crystal	system	theory	result
gaseous CCl3I⁻	doublet, anion of: trichloroiodomethane	ωB97X-D3(BJ)	centre-to-ligand C–Cl distance 1.756 Å; C–I separation 2.798 Å; bond angle ∠(Cl–C–Cl) 111 °; θ(Cl–C–I) 108 °
gaseous CCl2	name: dichloromethylene	ωB97X-D3(BJ)	centre-to-ligand C–Cl distance 1.705 Å; bond angle ∠(Cl–C–Cl) 109 °
the gas-phase abstraction BCl3 + CH3 → BCl2 + CH3Cl	-	ωB97X-D3(BJ)	r(C–Cl) for the bond formed in the second product 1.77 Å; Mayer bond order of the new C-Cl bond in the second product 0.97; Hirshfeld charge on C in the second product -0.08 e
gaseous CCl2I	name: dichloroiodomethyl radical	ωB97X-D3(BJ)	centre-to-ligand C–Cl distance 1.697 Å; C–I separation 2.051 Å; bond angle ∠(Cl–C–Cl) 117 °; θ(Cl–C–I) 119 °
gaseous CCl⁻	triplet, anion of: chloromethylidyne radical	ωB97X-D3(BJ)	C–Cl separation 1.859 Å
gaseous CClI3	name: chlorotriiodomethane	ωB97X-D3(BJ)	C–Cl separation 1.756 Å; centre-to-ligand C–I distance 2.123 Å; θ(Cl–C–I) 110 °; bond angle ∠(I–C–I) 109 °